* amorphous indium gallium oxide with an atomic In:Ga ratio of 1:5, O atom (bonded to 1 In and 2 Ga; 2.31 Å from the defect) at interstitial H (charge -1; as a hydroxyl; nearest metals Ga at 2.5 Å, In at 2.7 Å, Ga at 2.7 Å, Ga at 2.9 Å and Ga at 2.9 Å): DFT-r2SCAN (remark: not checked against measurements; a learned potential made the glass; metals trap two of the electrons, and in HSE06 such forms are almost never as stable as charge +1; without the cell's charged background, about 0.2 eV higher per unit of positive charge; with the core hole its sign may differ) initial-state O 1s binding-energy shift (relative to its element's mean in the defect-free film) -0.04 eV, initial-state O 1s binding-energy shift (relative to the same atom without the defect) -0.17 eV
* amorphous InGaZnO4, O atom (bonded to 2 In and 1 Zn; 2.80 Å from the defect) at an O vacancy holding one H (charge -1; as H on metal; the missing O was bonded to 1 In, 2 Ga and 1 Zn; nearest metals Ga at 1.5 Å, Zn at 1.7 Å, In at 2.4 Å, Ga at 2.5 Å and Ga at 2.9 Å): DFT-r2SCAN (remark: not checked against measurements; a learned potential made the glass; it may ionize in a larger cell; metals trap two of the electrons, and in HSE06 such forms are almost never as stable as charge +1; without the cell's charged background, about 0.2 eV higher per unit of positive charge; with the core hole its sign may differ) initial-state O 1s binding-energy shift (relative to its element's mean in the defect-free film) -0.57 eV, initial-state O 1s binding-energy shift (relative to the same atom without the defect) 0.06 eV
* amorphous indium gallium zinc oxide with an atomic ratio of In:Ga:Zn = 3:1:1, O atom (bonded to 4 In; 3.64 Å from the defect) at an O vacancy (charge +2; the missing O was bonded to 2 In and 2 Zn; nearest metals In at 2.0 Å, In at 2.2 Å, Zn at 2.6 Å, Zn at 2.9 Å and Zn at 3.1 Å): DFT-r2SCAN (remark: not checked against measurements; a learned potential made the glass; includes a lasting rearrangement of the glass; without the cell's charged background, about 0.2 eV higher per unit of positive charge; with the core hole its sign may differ) initial-state O 1s binding-energy shift (relative to its element's mean in the defect-free film) 0.33 eV, initial-state O 1s binding-energy shift (relative to the same atom without the defect) -0.09 eV
* amorphous gallium zinc oxide with an atomic Ga:Zn ratio of 2:1, O atom (bonded to 3 Ga; to 2 Ga and 1 Zn without the defect; 3.67 Å from the defect) at an O vacancy holding one H (charge -1; as H on metal; the missing O was bonded to 2 Ga and 2 Zn; nearest metals Ga at 1.8 Å, Zn at 2.1 Å, Zn at 2.1 Å, Ga at 2.4 Å and Ga at 3.3 Å): DFT-r2SCAN (remark: not checked against measurements; a learned potential made the glass; metals trap two of the electrons; includes a lasting rearrangement of the glass; without the cell's charged background, about 0.2 eV higher per unit of positive charge; with the core hole its sign may differ) initial-state O 1s binding-energy shift (relative to its element's mean in the defect-free film) -0.41 eV, initial-state O 1s binding-energy shift (relative to the same atom without the defect) -0.09 eV
* amorphous indium gallium zinc oxide with an atomic ratio of In:Ga:Zn = 1:3:2, O atom (bonded to 2 Ga and 2 Zn; to 2 Ga and 1 Zn without the defect; 3.92 Å from the defect) at an O vacancy holding two H (charge +2; as one H on metal and a hydroxyl; the missing O was bonded to 2 Ga and 2 Zn; nearest metals Zn at 1.5 Å, Ga at 1.9 Å, Zn at 2.2 Å, Ga at 2.3 Å and Ga at 3.3 Å): DFT-r2SCAN (remark: not checked against measurements; a learned potential made the glass; without the cell's charged background, about 0.2 eV higher per unit of positive charge; with the core hole its sign may differ) initial-state O 1s binding-energy shift (relative to its element's mean in the defect-free film) 0.45 eV, initial-state O 1s binding-energy shift (relative to the same atom without the defect) 0.70 eV
* amorphous indium gallium zinc oxide with an atomic ratio of In:Ga:Zn = 1:4:1, O atom (bonded to 1 In and 3 Ga; to 3 Ga without the defect; 3.43 Å from the defect) at interstitial H (charge +1; as a hydroxyl; nearest metals Zn at 2.5 Å, Ga at 2.6 Å, In at 2.6 Å, Ga at 2.8 Å and Ga at 2.8 Å): DFT-r2SCAN (remark: not checked against measurements; a learned potential made the glass; includes a lasting rearrangement of the glass; without the cell's charged background, about 0.2 eV higher per unit of positive charge; with the core hole its sign may differ) initial-state O 1s binding-energy shift (relative to its element's mean in the defect-free film) 0.60 eV, initial-state O 1s binding-energy shift (relative to the same atom without the defect) 0.43 eV
* amorphous indium zinc oxide with an atomic In:Zn ratio of 1:1, O atom (neighbours Zn at 1.99 Å (which has 4 O), Zn at 2.05 Å (4 O), Zn at 2.06 Å (4 O), In at 2.26 Å (5 O)), no defects, quench #6: DFT-r2SCAN (remark: not checked against measurements; a learned potential made the glass) initial-state O 1s binding-energy shift (relative to its element's mean in the defect-free film) 0.08 eV
* amorphous indium gallium zinc oxide with an atomic ratio of In:Ga:Zn = 2:1:1, O atom (bonded to 2 In and 1 Ga; 3.00 Å from the defect) at interstitial H (charge -1; as H on metal; nearest metals In at 1.8 Å, In at 2.7 Å, Zn at 2.8 Å, Zn at 2.9 Å and Zn at 3.5 Å): DFT-r2SCAN (remark: not checked against measurements; a learned potential made the glass; usually not the lowest form at this charge; without the cell's charged background, about 0.2 eV higher per unit of positive charge; with the core hole its sign may differ) initial-state O 1s binding-energy shift (relative to its element's mean in the defect-free film) -0.06 eV, initial-state O 1s binding-energy shift (relative to the same atom without the defect) -0.22 eV
* amorphous indium gallium zinc oxide with an atomic ratio of In:Ga:Zn = 2:3:1, O atom (bonded to 2 In and 1 Ga; 2.51 Å from the defect) at an O vacancy (charge +2; the missing O was bonded to 3 In and 1 Ga; nearest metals In at 2.4 Å, In at 2.4 Å, In at 2.5 Å, Ga at 2.6 Å and Ga at 2.6 Å): DFT-r2SCAN (remark: not checked against measurements; a learned potential made the glass; includes a lasting rearrangement of the glass; without the cell's charged background, about 0.2 eV higher per unit of positive charge; with the core hole its sign may differ) initial-state O 1s binding-energy shift (relative to its element's mean in the defect-free film) 0.41 eV, initial-state O 1s binding-energy shift (relative to the same atom without the defect) 0.56 eV
* amorphous indium zinc oxide with an atomic In:Zn ratio of 2:1, O atom (bonded to 4 In; 2.70 Å from the defect) at an O vacancy holding one H (charge +1; as H on metal; the missing O was bonded to 3 In; nearest metals In at 2.0 Å, In at 2.3 Å, In at 3.4 Å, In at 3.6 Å and In at 3.8 Å): DFT-r2SCAN (remark: not checked against measurements; a learned potential made the glass; without the cell's charged background, about 0.2 eV higher per unit of positive charge; with the core hole its sign may differ) initial-state O 1s binding-energy shift (relative to its element's mean in the defect-free film) 0.27 eV, initial-state O 1s binding-energy shift (relative to the same atom without the defect) 0.11 eV
* amorphous indium gallium oxide with an atomic In:Ga ratio of 2:1, O atom (bonded to 2 In and 2 Ga; 3.33 Å from the defect) at an O vacancy holding one H (charge +1; as H on metal; the missing O was bonded to 4 In; nearest metals In at 2.1 Å, In at 2.1 Å, In at 2.4 Å, In at 2.5 Å and Ga at 3.4 Å): DFT-r2SCAN (remark: not checked against measurements; a learned potential made the glass; without the cell's charged background, about 0.2 eV higher per unit of positive charge; with the core hole its sign may differ) initial-state O 1s binding-energy shift (relative to its element's mean in the defect-free film) 0.12 eV, initial-state O 1s binding-energy shift (relative to the same atom without the defect) 0.06 eV
* amorphous In-Zn oxide (In:Zn = 1:5), O atom (bonded to 2 In and 2 Zn; 2.84 Å from the defect) at an O vacancy (charge 0; the missing O was bonded to 2 In and 2 Zn; nearest metals In at 1.2 Å, Zn at 2.0 Å, In at 2.5 Å, Zn at 2.7 Å and Zn at 3.6 Å): DFT-r2SCAN (remark: not checked against measurements; a learned potential made the glass; with the core hole its sign may differ) initial-state O 1s binding-energy shift (relative to its element's mean in the defect-free film) -0.13 eV, initial-state O 1s binding-energy shift (relative to the same atom without the defect) 0.04 eV
* amorphous indium gallium oxide with an atomic In:Ga ratio of 3:1, O atom (bonded to 3 In and 1 Ga; 3.24 Å from the defect) at interstitial H (charge -1; as a hydroxyl; nearest metals In at 2.5 Å, In at 2.6 Å, In at 2.8 Å, In at 3.0 Å and In at 3.3 Å): DFT-r2SCAN (remark: not checked against measurements; a learned potential made the glass; it may ionize in a larger cell; metals trap two of the electrons, and in HSE06 such forms are almost never as stable as charge +1; without the cell's charged background, about 0.2 eV higher per unit of positive charge; with the core hole its sign may differ) initial-state O 1s binding-energy shift (relative to its element's mean in the defect-free film) 0.14 eV, initial-state O 1s binding-energy shift (relative to the same atom without the defect) -0.07 eV
* amorphous Ga2O3, O atom (bonded to 3 Ga; 2.70 Å from the defect) at an O vacancy holding one H (charge +1; as H on metal; the missing O was bonded to 3 Ga; nearest metals Ga at 1.9 Å, Ga at 2.0 Å, Ga at 2.4 Å, Ga at 2.8 Å and Ga at 3.6 Å): DFT-r2SCAN (remark: not checked against measurements; a learned potential made the glass; without the cell's charged background, about 0.2 eV higher per unit of positive charge; with the core hole its sign may differ) initial-state O 1s binding-energy shift (relative to its element's mean in the defect-free film) 0.83 eV, initial-state O 1s binding-energy shift (relative to the same atom without the defect) 0.23 eV
* amorphous indium gallium zinc oxide with an atomic ratio of In:Ga:Zn = 2:1:3, O atom (bonded to 3 In and 1 Zn; 3.22 Å from the defect) at an O vacancy holding one H (charge -1; as H on metal; the missing O was bonded to 2 In, 1 Ga and 1 Zn; nearest metals In at 2.0 Å, In at 2.2 Å, Zn at 2.5 Å, Ga at 3.0 Å and Zn at 3.1 Å): DFT-r2SCAN (remark: not checked against measurements; a learned potential made the glass; metals trap two of the electrons, and in HSE06 such forms are almost never as stable as charge +1; without the cell's charged background, about 0.2 eV higher per unit of positive charge; with the core hole its sign may differ) initial-state O 1s binding-energy shift (relative to its element's mean in the defect-free film) -0.06 eV, initial-state O 1s binding-energy shift (relative to the same atom without the defect) 0.08 eV
* amorphous In-Ga oxide (In:Ga = 1:2), O atom (bonded to 3 In and 1 Ga; 3.09 Å from the defect) at an O vacancy (charge 0; the missing O was bonded to 1 In and 2 Ga; nearest metals Ga at 1.7 Å, In at 1.8 Å, Ga at 2.4 Å, Ga at 3.4 Å and Ga at 3.4 Å): DFT-r2SCAN (remark: not checked against measurements; a learned potential made the glass; it may ionize in a larger cell; with the core hole its sign may differ) initial-state O 1s binding-energy shift (relative to its element's mean in the defect-free film) 0.14 eV, initial-state O 1s binding-energy shift (relative to the same atom without the defect) -0.08 eV